{"compound": "Zr-segregated Ru(0001)/3C-SiC(111) coincidence interface, Si-terminated", "system": "one solute atom per 0.76 nm², with SiC strained 1.4% and 1.4% to fit a 4:3 surface-cell match at 30° rotation", "method": "DFT-PBEsol", "remark": "the same calculation in r2SCAN missed its lab check; an idealized interface, with no sites tried inside the SiC; a lower, rearranged form on a fracture surface isn't counted", "Rice-Wang change in the work of separation per solute atom (negative if embrittling) (solute on the Ru fracture surface) [eV]": 0.14}
{"compound": "Si at the Σ3 (110) twist grain boundary in bcc W", "system": "one solute atom per 0.85 nm²", "method": "DFT-PBEsol", "remark": "only its sign in r2SCAN was checked against measurements", "Rice-Wang change in the work of separation per solute atom (negative if embrittling) (solute at its most stable site on either fracture surface) [eV]": -1.28}
{"compound": "Au at the Σ19 (116) symmetric tilt grain boundary about [1-10] in bcc Mo", "system": "1 solute atom per 0.61 nm²", "method": "DFT-r2SCAN", "remark": "only its sign was checked against measurements", "Rice-Wang change in the work of separation per solute atom (negative if embrittling) (solute at its most stable site on either fracture surface) [eV]": -1.30, "change in the work of separation per area (solute at its most stable site on either fracture surface) [J/m²]": -0.34}
{"compound": "Mn at the coincidence boundary between Ir (111) and hexagonal wurtzite AlN (000-1) terminated by N", "system": "one solute atom per 0.77 nm², with AlN strained 1% and 1% to fit a 4:3 surface-cell match at 30° rotation", "method": "DFT-r2SCAN", "remark": "this method missed its lab check; an idealized interface, with no sites tried inside the AlN; the fracture surfaces are metastable; includes a transfer of charge that parted faces wouldn't have", "Rice-Wang change in the work of separation per solute atom (negative if embrittling) (solute on the AlN fracture surface) [eV]": -0.91, "change in the work of separation per area (solute on the AlN fracture surface) [J/m²]": -0.19}
{"compound": "Ru-for-Co substitution at the Σ9 (221)[1-10] symmetric tilt grain boundary in CaF2-structured CoSi2", "system": "1 solute atom per 1.27 nm²", "method": "DFT-r2SCAN", "remark": "not checked against measurements; the fracture surfaces are metastable", "Rice-Wang change in the work of separation per solute atom (negative if embrittling) (solute at its most stable site on either fracture surface) [eV]": -0.28, "change in the work of separation per area (solute at its most stable site on either fracture surface) [J/m²]": -0.04, "free-surface segregation energy from a substitutional site in bulk CoSi2 (negative if bound) (solute at its most stable site on either fracture surface) [eV]": -1.08}
{"compound": "substitutional Mn on Al sites at the NiAl(110)/TaN(0001) interface (WC-type TaN, Ta-terminated)", "system": "one solute atom per 1.51 nm², with TaN strained 1.5% and -0.6% to fit a 13:20 surface-cell match at 16.1° rotation", "method": "RPBE", "remark": "the same calculation in r2SCAN missed its lab check; an idealized interface, with no sites tried inside the TaN; the conductor would break within itself first", "Rice-Wang change in the work of separation per solute atom (negative if embrittling) (solute on the TaN fracture surface) [eV]": 1.71}
{"compound": "Hf at the (11-21)[1-100] symmetric tilt grain boundary of hcp Ru", "system": "1 solute atom per 0.84 nm²", "method": "RPBE", "remark": "only its sign in r2SCAN was checked against measurements", "Rice-Wang change in the work of separation per solute atom (negative if embrittling) (solute left where the cleavage finds it) [eV]": -0.58}
{"compound": "aluminum at the coincidence-lattice interface between Ru(0001) and the N-terminated (0001) face of WC-type TaN", "system": "one solute atom per 1.01 nm², with TaN strained 2.2% and 2.2% to fit a 16:13 surface-cell match at 13.9° rotation", "method": "DFT-PBEsol", "remark": "the same calculation in r2SCAN missed its lab check; an idealized interface, with no sites tried inside the TaN; the fracture surfaces are metastable", "Rice-Wang change in the work of separation per solute atom (negative if embrittling) (solute on the Ru fracture surface) [eV]": -0.07}
{"compound": "interstitial C at the coincidence interface of C54 TiSi2(001) with bcc Ta(110)", "system": "one solute atom per 1.18 nm², matched at 6:15 surface cells, rotated by 10.7°, Ta strained by 1.6% and 0.2%, with a the shortest axis and c the longest", "method": "DFT-PBEsol", "remark": "the same calculation in r2SCAN missed its lab check; an idealized interface, with no sites tried inside the Ta; on the faces it's nearly two separate defects; the conductor would break within itself first", "Rice-Wang change in the work of separation per solute atom (negative if embrittling) (solute on the TiSi2 fracture surface) [eV]": 1.13}
{"compound": "interstitial F at the Σ5 (310)[001] symmetric tilt grain boundary in rock-salt TiN", "system": "one solute atom per 0.57 nm²", "method": "DFT-PBEsol", "remark": "not checked against measurements", "Rice-Wang change in the work of separation per solute atom (negative if embrittling) (solute at its most stable site on either fracture surface) [eV]": -2.49}
{"compound": "MnP-type NiSi with Zn substituted on Ni sites at the (011) twin boundary", "system": "1 solute atom per 0.66 nm²", "method": "DFT-PBEsol", "remark": "not checked against measurements", "Rice-Wang change in the work of separation per solute atom (negative if embrittling) (solute at its most stable site on either fracture surface) [eV]": -0.75}
{"compound": "Rh-site Sn at the [1-10] symmetric tilt Σ3 (111) grain boundary in CsCl-type RhAl", "system": "1 solute atom per 0.61 nm²", "method": "DFT-r2SCAN", "remark": "not checked against measurements; the fracture surfaces are metastable", "Rice-Wang change in the work of separation per solute atom (negative if embrittling) (solute left where the cleavage finds it) [eV]": -2.58, "change in the work of separation per area (solute left where the cleavage finds it) [J/m²]": -0.67, "free-surface segregation energy from a substitutional site in bulk RhAl (negative if bound) (solute left where the cleavage finds it) [eV]": -5.04}
{"compound": "interstitial fluorine at the coincidence boundary between the (110) face of tetragonal MoSi2 and the N-terminated TiN(111) surface", "system": "one solute atom per 0.71 nm², with TiN strained 0.9% and 0.6% to fit a 4:9 surface-cell match at 0.1° rotation", "method": "DFT-PBEsol", "remark": "the same calculation in r2SCAN missed its lab check; an idealized interface, with no sites tried inside the TiN; the fracture surfaces are metastable", "Rice-Wang change in the work of separation per solute atom (negative if embrittling) (solute on the MoSi2 fracture surface) [eV]": -2.30}
{"compound": "As substituting for Si at the coincidence interface of Si-terminated NiSi2(111) with Ti-terminated TiN(111)", "system": "one solute atom per 0.88 nm², matched at 7:12 surface cells, rotated by 10.9°, TiN strained by -2.8% and -2.8%", "method": "RPBE", "remark": "the same calculation in r2SCAN missed its lab check; an idealized interface, with no sites tried inside the TiN; the conductor would break within itself first", "Rice-Wang change in the work of separation per solute atom (negative if embrittling) (solute on the TiN fracture surface) [eV]": -1.67}
{"compound": "W dopant at the coincidence-site-lattice interface between Ir(111) and two stacked graphene sheets", "system": "solute density one per 0.83 nm², 13:16 coincidence cell, 13.9° rotation, graphene strained by -0.5% and -0.5%", "method": "rev-vdW-DF2", "remark": "the same calculation in r2SCAN missed its lab check; an idealized interface, with no sites tried inside the graphene", "Rice-Wang change in the work of separation per solute atom (negative if embrittling) (solute on the Ir fracture surface) [eV]": 0.00}
{"compound": "Mo segregant at the N-terminated Cu(111)/TiN(111) coincidence interface", "system": "one solute atom per 0.66 nm², with TiN strained -2.4% and -2.4% to fit a 4:3 surface-cell match at 30° rotation", "method": "DFT-PBEsol", "remark": "the same calculation in r2SCAN missed its lab check; an idealized interface, with no sites tried inside the TiN; the two sides sheared, so it depends on the coverage", "Rice-Wang change in the work of separation per solute atom (negative if embrittling) (solute on the TiN fracture surface) [eV]": -1.26}
{"compound": "Se at the Cu(111)/Ru(0001) coincidence interface", "system": "area per solute 0.72 nm², surface cell ratio 13:12, relative rotation 16.1°, residual Ru strain -2.7% / -2.7%", "method": "DFT-PBEsol", "remark": "the same calculation in r2SCAN missed its lab check; an idealized interface, with no sites tried inside the Ru; the conductor would break within itself first", "Rice-Wang change in the work of separation per solute atom (negative if embrittling) (solute on the Ru fracture surface) [eV]": -2.67}
{"compound": "Ni at the Mo(110)/Ru(0001) coincidence interface", "system": "area per solute 1.05 nm², surface cell ratio 15:16, relative rotation 24.7°, residual Ru strain 3% / 0.9%", "method": "RPBE", "remark": "the same calculation in r2SCAN missed its lab check; an idealized interface, with no sites tried inside the Ru", "Rice-Wang change in the work of separation per solute atom (negative if embrittling) (solute on the Mo fracture surface) [eV]": -0.04}
{"compound": "Si at the Σ19 (331)[1-10] symmetric tilt grain boundary in fcc Al", "system": "one solute atom per 0.87 nm²", "method": "DFT-PBEsol", "remark": "only its sign in r2SCAN was checked against measurements", "Rice-Wang change in the work of separation per solute atom (negative if embrittling) (solute left where the cleavage finds it) [eV]": 0.08}
{"compound": "interstitial N at the coincidence interface of Al3Sc(111) with N-terminated wurtzite AlN(000-1)", "system": "one solute atom per 1.16 nm², with AlN strained 3.2% and 3.2% to fit a 4:13 surface-cell match at 13.9° rotation", "method": "RPBE", "remark": "the same calculation in r2SCAN missed its lab check; an idealized interface, with no sites tried inside the AlN; the fracture surfaces are metastable; the conductor would break within itself first", "Rice-Wang change in the work of separation per solute atom (negative if embrittling) (solute on the Al3Sc fracture surface) [eV]": 0.31}
{"compound": "Mg at the coincidence interface of Ru(0001) with bcc Ta(110)", "system": "one solute atom per 0.76 nm², matched at 6:5 surface cells, rotated by 19.5°, Ta strained by 0.2% and -1.8%", "method": "RPBE", "remark": "the same calculation in r2SCAN missed its lab check; an idealized interface, with no sites tried inside the Ta; the conductor would break within itself first", "Rice-Wang change in the work of separation per solute atom (negative if embrittling) (solute on the Ta fracture surface) [eV]": -0.75}
{"compound": "Ga at the Cu/TaN coincidence phase boundary, (111) plane of Cu against the Ta-terminated (0001) plane of WC-type TaN", "system": "one solute atom per 0.66 nm², with TaN strained -0.6% and -0.6% to fit a 4:3 surface-cell match at 30° rotation", "method": "DFT-r2SCAN", "remark": "this method missed its lab check; an idealized interface, with no sites tried inside the TaN; the host has moments that may be an artifact; the conductor would break within itself first", "Rice-Wang change in the work of separation per solute atom (negative if embrittling) (solute on the Cu fracture surface) [eV]": -0.24, "change in the work of separation per area (solute on the Cu fracture surface) [J/m²]": -0.06}
{"compound": "C54 TiSi2(001)/3C-SiC(111) (Si-terminated) coincidence interface with Mg at a substitutional Ti site", "system": "one solute atom per 0.59 nm², matched at 3:7 surface cells, rotated by 10.7°, SiC strained by 1.6% and 1%, with a the shortest axis and c the longest", "method": "DFT-r2SCAN", "remark": "this method missed its lab check; an idealized interface, with no sites tried inside the SiC", "Rice-Wang change in the work of separation per solute atom (negative if embrittling) (solute on the TiSi2 fracture surface) [eV]": -1.13, "change in the work of separation per area (solute on the TiSi2 fracture surface) [J/m²]": -0.31}
{"compound": "WC-type TaN with Al substituted on Ta sites at the (10-11) twin boundary", "system": "1 solute atom per 0.90 nm²", "method": "DFT-PBEsol", "remark": "not checked against measurements", "Rice-Wang change in the work of separation per solute atom (negative if embrittling) (solute at its most stable site on either fracture surface) [eV]": -1.38}
{"compound": "C at the coincidence interface of Cu(111) with two sheets of 2H-MoS2", "system": "one solute atom per 1.04 nm², with MoS2 strained -0.2% and -0.2% to fit a 19:12 surface-cell match at 6.6° rotation", "method": "rev-vdW-DF2", "remark": "the same calculation in r2SCAN missed its lab check; an idealized interface, with no sites tried inside the MoS2", "Rice-Wang change in the work of separation per solute atom (negative if embrittling) (solute on the Cu fracture surface) [eV]": -0.04}
{"compound": "Mo substituting for Al at the Σ5 (310)[001] symmetric tilt grain boundary in L1_2-Al3Sc", "system": "1 solute atom per 1.06 nm²", "method": "RPBE", "remark": "not checked against measurements", "Rice-Wang change in the work of separation per solute atom (negative if embrittling) (solute left where the cleavage finds it) [eV]": 1.01}
{"compound": "Mn substituting for Ru at the coincidence interface of RuAl(110) with Ta-terminated WC-type TaN(0001)", "system": "one solute atom per 1.51 nm², matched at 6:10 surface cells, rotated by 24.7°, TaN strained by 1.6% and -0.5%", "method": "RPBE", "remark": "the same calculation in r2SCAN missed its lab check; an idealized interface, with no sites tried inside the TaN; the conductor would break within itself first", "Rice-Wang change in the work of separation per solute atom (negative if embrittling) (solute on the RuAl fracture surface) [eV]": -0.47}
{"compound": "Cu substituting for Mo at the coincidence interface of tetragonal MoSi2(110) with O-terminated α-quartz SiO2(0001)", "system": "one solute atom per 1.59 nm², with SiO2 strained 4.4% and 4% to fit a 9:7 surface-cell match at 19° rotation", "method": "DFT-PBEsol", "remark": "the same calculation in r2SCAN missed its lab check; an idealized interface, with no sites tried inside the SiO2; the partner has distorted; the conductor would break within itself first; the fracture surfaces are metastable; the bare oxygen-rich face may have a lower form", "Rice-Wang change in the work of separation per solute atom (negative if embrittling) (solute on the MoSi2 fracture surface) [eV]": -0.87}
{"compound": "F at the fcc Au Σ5 (310)[001] symmetric tilt GB", "system": "1 solute atom per 0.54 nm²", "method": "DFT-r2SCAN", "remark": "only its sign was checked against measurements", "Rice-Wang change in the work of separation per solute atom (negative if embrittling) (solute left where the cleavage finds it) [eV]": -0.23, "change in the work of separation per area (solute left where the cleavage finds it) [J/m²]": -0.07}
{"compound": "C substituting for Si at the coincidence interface of B20 CoSi(001) with Ta-terminated WC-type TaN(0001)", "system": "one solute atom per 1.54 nm², with TaN strained -0.5% and -1.5% to fit a 8:21 surface-cell match at 0° rotation", "method": "DFT-r2SCAN", "remark": "this method missed its lab check; an idealized interface, with no sites tried inside the TaN; r2SCAN probably overstates its magnetism; may not be fully relaxed; the host has moments that may be an artifact; the interface was relaxed in a higher electronic state; the conductor would break within itself first", "Rice-Wang change in the work of separation per solute atom (negative if embrittling) (solute on the CoSi fracture surface) [eV]": 1.28, "change in the work of separation per area (solute on the CoSi fracture surface) [J/m²]": 0.13}
{"compound": "C at the coincidence boundary between Rh (111) and TiN (001)", "system": "one solute atom per 1.00 nm², with TiN strained 2.4% and -0.8% to fit a 16:11 surface-cell match at 4.3° rotation", "method": "DFT-PBEsol", "remark": "the same calculation in r2SCAN missed its lab check; an idealized interface, with no sites tried inside the TiN", "Rice-Wang change in the work of separation per solute atom (negative if embrittling) (solute on the Rh fracture surface) [eV]": 0.14}
{"compound": "Pt at the coincidence interface of Cu(111) with Ta-terminated trigonal Ta2N(0001)", "system": "one solute atom per 0.72 nm², matched at 13:9 surface cells, rotated by 13.9°, Ta2N strained by -1.2% and -1.2%", "method": "DFT-r2SCAN", "remark": "this method missed its lab check; an idealized interface, with no sites tried inside the Ta2N; the conductor would break within itself first", "Rice-Wang change in the work of separation per solute atom (negative if embrittling) (solute on the Cu fracture surface) [eV]": 0.16, "change in the work of separation per area (solute on the Cu fracture surface) [J/m²]": 0.04}